Calculated properties

| Compound | Space group | System | Theory | Remark | Result |
|---|---|---|---|---|---|
| hexagonal Rh₆MgAs₄ | P6̄m2, #187 | relaxed using the r2SCAN functional | HSE06 + Boltzmann transport with a constant relaxation time | the same calculation in r2SCAN missed its lab check on Hall coefficients for a constant mean free path | ordinary weak-field Hall coefficient at 295 K (negative if electron-like) (field along a) 1.70 ×10⁻¹⁰ m³/C; ordinary weak-field Hall coefficient at 295 K (negative if electron-like) (field along c) 3.18 ×10⁻¹⁰ m³/C; ordinary weak-field Hall coefficient at 295 K (negative if electron-like) (averaged over directions) 2.19 ×10⁻¹⁰ m³/C |
| Ni3AuSi6 | R-3m | r2SCAN structure | LAK + Boltzmann transport with a constant relaxation time | the same calculation in r2SCAN missed its lab check on Hall coefficients for a constant mean free path; so anisotropic that a polycrystal's value can lie far from the mean | ordinary weak-field Hall coefficient at 295 K (negative if electron-like) (field along a) 4.76 ×10⁻¹⁰ m³/C; ordinary weak-field Hall coefficient at 295 K (negative if electron-like) (field along c) 2.79 ×10⁻¹⁰ m³/C; ordinary weak-field Hall coefficient at 295 K (negative if electron-like) (averaged over directions) 4.10 ×10⁻¹⁰ m³/C |
| YPtIn | P-62m | r2SCAN structure | r²SCAN + spin-orbit coupling + Boltzmann transport with a constant relaxation time | the same calculation in r2SCAN missed its lab check on Hall coefficients for a constant mean free path; so anisotropic that a polycrystal's value can lie far from the mean | ordinary weak-field Hall coefficient at 295 K (negative if electron-like) (field along a) 3.34 ×10⁻¹⁰ m³/C; ordinary weak-field Hall coefficient at 295 K (negative if electron-like) (field along c) 15.7 ×10⁻¹⁰ m³/C; ordinary weak-field Hall coefficient at 295 K (negative if electron-like) (averaged over directions) 7.45 ×10⁻¹⁰ m³/C |
| body-centered cubic V | - | relaxed using the r2SCAN functional | HSE06 + Boltzmann transport with a constant relaxation time | the same calculation in r2SCAN missed its lab check on Hall coefficients for a constant mean free path | ordinary weak-field Hall coefficient at 295 K (negative if electron-like) 0.704 ×10⁻¹⁰ m³/C |
| BaTl2 | P63/mmc | r2SCAN structure | PBEsol + Boltzmann transport with a constant mean free path | the same calculation in r2SCAN missed its lab check; the mean Hall coefficient's sign depends on the scattering that is assumed | ordinary weak-field Hall coefficient at 295 K (negative if electron-like) (field along a) -52.0 ×10⁻¹⁰ m³/C; ordinary weak-field Hall coefficient at 295 K (negative if electron-like) (field along c) -11.3 ×10⁻¹⁰ m³/C; ordinary weak-field Hall coefficient at 295 K (negative if electron-like) (averaged over directions) -38.4 ×10⁻¹⁰ m³/C |
| pyrite-type RhTe₂ | - | relaxed using the r2SCAN functional | LAK + Boltzmann transport with a constant mean free path | the same calculation in r2SCAN missed its lab check | ordinary weak-field Hall coefficient at 295 K (negative if electron-like) -1.79 ×10⁻¹⁰ m³/C |
| monoclinic Sn₇Cu₂Ca₆ | C2/m, #12 | crystal structure from r²SCAN, cell edges b, c, a in order of increasing length | PBEsol + Boltzmann transport with a constant mean free path | the same calculation in r2SCAN missed its lab check; so anisotropic that a polycrystal's value can lie far from the mean | ordinary weak-field Hall coefficient at 295 K (negative if electron-like) (averaged over directions) 10.3 ×10⁻¹⁰ m³/C |
| Mo₆AgSe₈ Chevrel phase | - | relaxed using the r2SCAN functional | LAK + Boltzmann transport with a constant relaxation time | the same calculation in r2SCAN missed its lab check on Hall coefficients for a constant mean free path | ordinary weak-field Hall coefficient at 295 K (negative if electron-like) (field along a) -5.04 ×10⁻¹⁰ m³/C; ordinary weak-field Hall coefficient at 295 K (negative if electron-like) (field along c) -3.58 ×10⁻¹⁰ m³/C; ordinary weak-field Hall coefficient at 295 K (negative if electron-like) (averaged over directions) -4.55 ×10⁻¹⁰ m³/C |
| hexagonal PtZr₆Sb₂ | P6̄2m, #189 | relaxed using the r2SCAN functional | PBEsol + Boltzmann transport with a constant mean free path | the same calculation in r2SCAN missed its lab check; so anisotropic that a polycrystal's value can lie far from the mean | ordinary weak-field Hall coefficient at 295 K (negative if electron-like) (field along a) -0.544 ×10⁻¹⁰ m³/C; ordinary weak-field Hall coefficient at 295 K (negative if electron-like) (field along c) 20.1 ×10⁻¹⁰ m³/C; ordinary weak-field Hall coefficient at 295 K (negative if electron-like) (averaged over directions) 6.33 ×10⁻¹⁰ m³/C |
| KNb4O5F | P4/mmm | r2SCAN structure | HSE06 + Boltzmann transport with a constant relaxation time | the same calculation in r2SCAN missed its lab check on Hall coefficients for a constant mean free path; a component's sign depends on the scattering that is assumed; so anisotropic that a polycrystal's value can lie far from the mean | ordinary weak-field Hall coefficient at 295 K (negative if electron-like) (field along a) -9.89 ×10⁻¹⁰ m³/C; ordinary weak-field Hall coefficient at 295 K (negative if electron-like) (field along c) 5.36 ×10⁻¹⁰ m³/C; ordinary weak-field Hall coefficient at 295 K (negative if electron-like) (averaged over directions) -4.81 ×10⁻¹⁰ m³/C |
| hexagonal Sn₂K | P6₃/mmc, #194 | relaxed using the r2SCAN functional | PBEsol + Boltzmann transport with a constant mean free path | the same calculation in r2SCAN missed its lab check | ordinary weak-field Hall coefficient at 295 K (negative if electron-like) (field along a) -0.022 ×10⁻¹⁰ m³/C; ordinary weak-field Hall coefficient at 295 K (negative if electron-like) (field along c) -4.53 ×10⁻¹⁰ m³/C; ordinary weak-field Hall coefficient at 295 K (negative if electron-like) (averaged over directions) -1.52 ×10⁻¹⁰ m³/C |
| monoclinic ReGe₂ | C2/m, #12 | crystal structure from r²SCAN, cell edges b, c, a in order of increasing length | r²SCAN + Boltzmann transport with a constant mean free path | this method missed its lab check; a component's sign depends on the scattering that is assumed; the bands' parts of the mean Hall coefficient nearly cancel, so unequal scattering could change even its sign; so anisotropic that a polycrystal's value can lie far from the mean | ordinary weak-field Hall coefficient at 295 K (negative if electron-like) (averaged over directions) 3.11 ×10⁻¹⁰ m³/C |
| hexagonal Mo₃BaSe₃ | P6₃/m, #176 | relaxed using the r2SCAN functional | r²SCAN + Boltzmann transport with a constant mean free path | this method missed its lab check; the mean Hall coefficient's sign depends on the scattering that is assumed; may not be converged; so anisotropic that a polycrystal's value can lie far from the mean | ordinary weak-field Hall coefficient at 295 K (negative if electron-like) (field along a) -7.68 ×10⁻¹⁰ m³/C; ordinary weak-field Hall coefficient at 295 K (negative if electron-like) (field along c) -15.3 ×10⁻¹⁰ m³/C; ordinary weak-field Hall coefficient at 295 K (negative if electron-like) (averaged over directions) -10.2 ×10⁻¹⁰ m³/C |
| γ-AlTi | - | - | RPBE + Boltzmann transport with electron-phonon scattering | the same calculation in r2SCAN missed its lab check on Hall coefficients for a constant mean free path | ordinary weak-field Hall coefficient at 295 K (negative if electron-like) (field along a) -1.31 ×10⁻¹⁰ m³/C; ordinary weak-field Hall coefficient at 295 K (negative if electron-like) (field along c) -0.250 ×10⁻¹⁰ m³/C; ordinary weak-field Hall coefficient at 295 K (negative if electron-like) (averaged over directions) -0.954 ×10⁻¹⁰ m³/C; phonon-limited Hall mobility at 295 K (from the means over directions) 4.9 cm²/(V s) |
| H-phase Ti₂CS | - | relaxed using the r2SCAN functional | HSE06 + Boltzmann transport with a constant relaxation time | the same calculation in r2SCAN missed its lab check on Hall coefficients for a constant mean free path | ordinary weak-field Hall coefficient at 295 K (negative if electron-like) (field along a) -18.8 ×10⁻¹⁰ m³/C; ordinary weak-field Hall coefficient at 295 K (negative if electron-like) (field along c) -10.8 ×10⁻¹⁰ m³/C; ordinary weak-field Hall coefficient at 295 K (negative if electron-like) (averaged over directions) -16.1 ×10⁻¹⁰ m³/C |
| orthorhombic Zn₄Pt₄La₃ | Immm, #71 | relaxed using the r2SCAN functional, a the shortest axis and c the longest | HSE06 + Boltzmann transport with a constant mean free path | the same calculation in r2SCAN missed its lab check; the mean Hall coefficient's sign depends on the scattering that is assumed; so anisotropic that a polycrystal's value can lie far from the mean | ordinary weak-field Hall coefficient at 295 K (negative if electron-like) (field along a) 2.72 ×10⁻¹⁰ m³/C; ordinary weak-field Hall coefficient at 295 K (negative if electron-like) (field along b) -1.39 ×10⁻¹⁰ m³/C; ordinary weak-field Hall coefficient at 295 K (negative if electron-like) (field along c) -2.01 ×10⁻¹⁰ m³/C; ordinary weak-field Hall coefficient at 295 K (negative if electron-like) (averaged over directions) -0.225 ×10⁻¹⁰ m³/C |
| hexagonal BiCuCa | P6₃/mmc, #194 | relaxed using the r2SCAN functional | r²SCAN + spin-orbit coupling + Boltzmann transport with a constant relaxation time | the same calculation in r2SCAN missed its lab check on Hall coefficients for a constant mean free path; without dispersion, so weakly bound layers or chains may lie too far apart; its Fermi surface is small, so slight doping could change this greatly; it has a gap, or nearly one, in some functional, so may be no metal; the mean Hall coefficient's sign depends on the scattering that is assumed; so anisotropic that a polycrystal's value can lie far from the mean | ordinary weak-field Hall coefficient at 295 K (negative if electron-like) (field along a) 199 ×10⁻¹⁰ m³/C; ordinary weak-field Hall coefficient at 295 K (negative if electron-like) (field along c) 259 ×10⁻¹⁰ m³/C; ordinary weak-field Hall coefficient at 295 K (negative if electron-like) (averaged over directions) 219 ×10⁻¹⁰ m³/C |
| gamma-BeCu | - | relaxed using the r2SCAN functional | r²SCAN + Boltzmann transport with a constant mean free path | this method missed its lab check | ordinary weak-field Hall coefficient at 295 K (negative if electron-like) 0.452 ×10⁻¹⁰ m³/C |
| Zr3AlN | Cmcm | r2SCAN structure, axes a < c < b | LAK + Boltzmann transport with a constant relaxation time | the same calculation in r2SCAN missed its lab check on Hall coefficients for a constant mean free path; so anisotropic that a polycrystal's value can lie far from the mean | ordinary weak-field Hall coefficient at 295 K (negative if electron-like) (field along a) 13.8 ×10⁻¹⁰ m³/C; ordinary weak-field Hall coefficient at 295 K (negative if electron-like) (field along b) 0.828 ×10⁻¹⁰ m³/C; ordinary weak-field Hall coefficient at 295 K (negative if electron-like) (field along c) -2.49 ×10⁻¹⁰ m³/C; ordinary weak-field Hall coefficient at 295 K (negative if electron-like) (averaged over directions) 4.04 ×10⁻¹⁰ m³/C |
| LaCu2Sn2 | P4/nmm | r2SCAN structure | PBEsol + Boltzmann transport with a constant relaxation time | the same calculation in r2SCAN missed its lab check on Hall coefficients for a constant mean free path | ordinary weak-field Hall coefficient at 295 K (negative if electron-like) (field along a) 3.06 ×10⁻¹⁰ m³/C; ordinary weak-field Hall coefficient at 295 K (negative if electron-like) (field along c) 2.04 ×10⁻¹⁰ m³/C; ordinary weak-field Hall coefficient at 295 K (negative if electron-like) (averaged over directions) 2.72 ×10⁻¹⁰ m³/C |
| orthorhombic NiTaB | Cmcm, #63 | after r2SCAN structural relaxation, unit cell with c < a < b | r²SCAN + spin-orbit coupling + Boltzmann transport with a constant mean free path | the same calculation in r2SCAN missed its lab check; a component's sign depends on the scattering that is assumed; so anisotropic that a polycrystal's value can lie far from the mean | ordinary weak-field Hall coefficient at 295 K (negative if electron-like) (field along a) 2.34 ×10⁻¹⁰ m³/C; ordinary weak-field Hall coefficient at 295 K (negative if electron-like) (field along b) 4.05 ×10⁻¹⁰ m³/C; ordinary weak-field Hall coefficient at 295 K (negative if electron-like) (field along c) -1.10 ×10⁻¹⁰ m³/C; ordinary weak-field Hall coefficient at 295 K (negative if electron-like) (averaged over directions) 1.76 ×10⁻¹⁰ m³/C |
| Mn5Si3-type Y₅Si₃ | - | relaxed using the r2SCAN functional | HSE06 + Boltzmann transport with a constant mean free path | the same calculation in r2SCAN missed its lab check | ordinary weak-field Hall coefficient at 295 K (negative if electron-like) (field along a) -9.89 ×10⁻¹⁰ m³/C; ordinary weak-field Hall coefficient at 295 K (negative if electron-like) (field along c) -28.6 ×10⁻¹⁰ m³/C; ordinary weak-field Hall coefficient at 295 K (negative if electron-like) (averaged over directions) -16.1 ×10⁻¹⁰ m³/C |
| hexagonal Al₃Hf₃C₅ | P6₃/mmc, #194 | relaxed using the r2SCAN functional | PBEsol + Boltzmann transport with a constant mean free path | the same calculation in r2SCAN missed its lab check; so anisotropic that a polycrystal's value can lie far from the mean; numerically unsure, as it hardly conducts in one direction | ordinary weak-field Hall coefficient at 295 K (negative if electron-like) (field along a) -4.18 ×10⁻¹⁰ m³/C; ordinary weak-field Hall coefficient at 295 K (negative if electron-like) (field along c) -6.16 ×10⁻¹⁰ m³/C; ordinary weak-field Hall coefficient at 295 K (negative if electron-like) (averaged over directions) -4.84 ×10⁻¹⁰ m³/C |
| tetragonal PdHf₂Sb₃ | P4̄m2, #115 | relaxed using the r2SCAN functional | LAK + Boltzmann transport with a constant mean free path | the same calculation in r2SCAN missed its lab check; so anisotropic that a polycrystal's value can lie far from the mean | ordinary weak-field Hall coefficient at 295 K (negative if electron-like) (field along a) 8.92 ×10⁻¹⁰ m³/C; ordinary weak-field Hall coefficient at 295 K (negative if electron-like) (field along c) -2.03 ×10⁻¹⁰ m³/C; ordinary weak-field Hall coefficient at 295 K (negative if electron-like) (averaged over directions) 5.27 ×10⁻¹⁰ m³/C |